{"formula": "rhombohedral F3 O3 Pb3 Rb1", "sg": "R3", "xc": "r2SCAN+rVV10", "magnetic moment [μ_B/atom]": 0.00}
{"formula": "monoclinic Ge2 Pd1 Se4", "sg": "P2/m", "xc": "r²SCAN", "high-frequency dielectric constant": 8.89}
{"formula": "rhombohedral Ba2 Mo1 O6 Pb1", "sg": "R3", "xc": "r²SCAN", "volume per atom [Å^3/atom]": 16.1}
{"formula": "L12 scandium trialuminide", "xc": "isotropic Eliashberg theory in r2SCAN", "superconducting critical temperature Tc (isotropic Migdal–Eliashberg, r2SCAN) [K]": 0.0}
{"formula": "tetragonal Bi2 Th1", "sg": "P4/nmm", "xc": "r²SCAN", "ħω_p (r²SCAN) [eV]": 4.57, "r2SCAN square-wire resistivity ρ (w = 8 nm, T = 300 K) [μΩ-cm]": 42.0, "phonon contribution to the resistivity at 77 K (Ziman formula, r2SCAN meta-GGA) [μΩ-cm]": 4.28, "phonon-limited (1/ρ)(dρ/dT) at room temperature from r2SCAN [% per K]": 0.34, "Drude relaxation time at room temperature [fs]": 11.8, "ratio of the largest to the smallest principal resistivity calculated with r2SCAN": 2.44}
{"formula": "MoTe2", "sg": "P63/mmc", "xc": "a calculation of effective masses (r2SCAN on HSE06+D3's structure, without spin-orbit coupling)", "avg. mh* [m_e]": 1.25, "conduction-band density of states effective mass [m_e]": 1.46, "effective electron mass mn* in the direction of lowest mass [m_e]": 0.40, "largest principal value of the conduction-band effective mass tensor [m_e]": 0.46, "vertical energy gap from the conduction band edge to the next band up [eV]": 0.96, "density of states effective mass of holes mdh [m_e]": 3.28}
{"formula": "monoclinic ordered SrPbBr0.5Cl3.5", "sg": "Pm", "case": "wavelength: 1550", "xc": "at 1550 nm, r2SCAN carried to HSE06's gap by Miller's rule", "max. d_eff (phase-matched, λ = 1550 nm) [pm/V]": 3.22, "nonlinear optical figure of merit d²/n³ for phase matching at 1550 nm [pm²/V²]": 1.37, "Kurtz–Perry effective NLO coefficient dKP at a fundamental wavelength of 1550 nm [pm/V]": 2.54, "NLO coefficient d at 1550 nm for parallel fundamental and second-harmonic polarizations in the optimum orientation [pm/V]": 3.74}
{"formula": "tetragonal Cl1 Se2 Tl5", "sg": "P4/ncc", "xc": "r2SCAN+rVV10", "E_form [eV per atom]": -0.63, "observed": "Cl1 Se2 Tl5 (phase not stated): formation enthalpy = -421.6 kJ/mol, or -0.5462 eV/atom (298 K, EMF)"}
{"formula": "tetragonal Sr1 Tl4", "sg": "I4/mmm", "xc": "r²SCAN", "volume per atom [Å^3/atom]": 30.9}
{"formula": "tetragonal Ba1 Nb2 O6 Ti2", "sg": "P4/mmm", "xc": "r2SCAN+rVV10", "optical transmission window width above the lowest-energy plasmon [eV]": 0.00, "spectral bandwidth of optical hyperbolicity [eV]": 0.17, "C* (CIE L*C*h)": 4, "L*": 69, "color coordinate a*": -2, "b*": 4}
{"formula": "monoclinic Ba2 Br2 O2 Zn1", "sg": "C2/m", "case": "gap: HSE06, wavelength: 589, thickness: 500", "xc": "r2SCAN+rVV10 with independent particles and HSE06's gap", "difference in optical absorption threshold between polarizations [eV]": 0.46, "abs. coeff. (589 nm) [per μm]": 0.00, "electronic contribution to the relative permittivity at the independent-particle level": 3.55, "Abbe number Vd": 35.0}
{"formula": "orthorhombic Al4 Ni1 Sc1", "sg": "Cmcm", "xc": "phonons alone in r2SCAN, at 300 K", "electronic mean free path ℓ at room temperature calculated with r²SCAN [nm]": 10.2}
{"formula": "orthorhombic In2 La1", "sg": "Imma", "xc": "PBEsol with the coupling to phonons", "Sommerfeld constant γ [mJ/(mol K²)]": 8.29}
{"formula": "Pd3ZnSb8", "sg": "R-3", "xc": "r²SCAN", "magnetic moment [μ_B/atom]": 0.00}
{"formula": "Li2PdP", "sg": "P63/mmc", "xc": "r²SCAN", "calculated E_gap [eV]": 0.00}
{"formula": "Mg2NiPdSb2", "sg": "R3m", "xc": "r2SCAN+rVV10", "volume per atom [Å^3/atom]": 19.3}